Computed values

r2SCAN predicts that the Y₄Ga₂O(103) surface [I4/mmm] has a surface energy per unit area of 1.1 J m⁻².

r²SCAN+rVV10 gives the Ti₆Pd₇Al₁₆(110) surface [Fm3̄m] a surface energy per unit area of 1.8 J m⁻².

r2SCAN gives the Co₃Si(101̄0) surface [P6₃/mmc] a surface energy per unit area of 1.8 J m⁻².

r2SCAN gives the Ag₁₆GaAl₁₅Te₈Se₂₄(11̄0) surface [P1] a surface energy per unit area of 0.4 J m⁻².

r2SCAN predicts that the LiHoGe(303̄1) surface [P6̄2m] has a surface energy per unit area of 1.3 J m⁻².

r2SCAN gives the (100) surface of Gd3YTa12O36 [Cm] a surface energy per unit area of 1.2 J m⁻².

r2SCAN predicts that the Ca₂PI(0001) surface [R3̄m] has a surface energy per unit area of 0.3 J m⁻².

r²SCAN+U gives the Ba₅Co₄MnO₁₄(100) surface [P2₁] a surface energy per unit area of 0.7 J m⁻².